First-principles data

compound  space group  system  theory  result
Ag3P11  Cm  +2% biaxial strain in the (100) plane  DFT (r2SCAN)  median energy of optical transitions 4.198 eV; energy relative to the unstrained structure 5.781 meV per atom; avg. in-plane stress (+ = tension) 2.247 GPa
CdLi4N2  #12  -  HSE06+BSE  median energy of optical transitions 4.173 eV
CaO3Sb  #148  keeping the CaBiO3 lattice  Hartree-Fock  median energy of optical transitions 14.47 eV
Ag2Cl3Li  #69  -  DFT (LDA)  median energy of optical transitions 7.149 eV
CaHfLa2O6  #148  -  DFT (r2SCAN)  median energy of optical transitions 8.815 eV
ordered Mg0.5Cd0.5Se  #38  (100)-plane biaxial strain: +0.5%  DFT (r2SCAN)  median energy of optical transitions 6.033 eV; energy relative to the unstrained structure 0.080 meV per atom; avg. in-plane stress (+ = tension) 0.179 GPa
KN2Ta  #227  -  HSE06+BSE  median energy of optical transitions 3.981 eV
Cl8SnSr2  #12  -  DFT (r2SCAN)  median energy of optical transitions 9.301 eV
Sc3SbSe2Te4  Pm  -  Hartree-Fock  median energy of optical transitions 9.360 eV
LiSc2NbO6  R3  -  DFT (r2SCAN)  median energy of optical transitions 8.278 eV
CORb  #139  -  mTASK  median energy of optical transitions 14.27 eV
KP3O8  C2/m  -  SCAN+rVV10  median energy of optical transitions 14.16 eV
Hf2O8SiZr  #111  -  DFT (r2SCAN)  median energy of optical transitions 9.738 eV
Li2MgS4Si  #5  -  DFT (PBEsol)  median energy of optical transitions 6.967 eV; energy relative to the ordered I-42m structure -8.018 meV per atom
Cl2HgO2Pb2  #12  (010)-plane biaxial strain: +2.4%, cell clamped out of plane  rev-vdW-DF2  median energy of optical transitions 5.812 eV; energy relative to the unstrained structure 4.620 meV per atom; avg. in-plane stress (+ = tension) 1.526 GPa
germanium tetrafluoride  #217  at a pressure of 2 GPa  HSE06+BSE  median energy of optical transitions 13.10 eV